Calculations on ZrV2SnSe8 (C2) with vdW-DF-cx (remark: doubtful: the cells may differ in a second way, such as a distortion that only some of them made, so their differences needn't come from the stated change) yield a theoretical E<sub>g</sub> of 0.00 eV.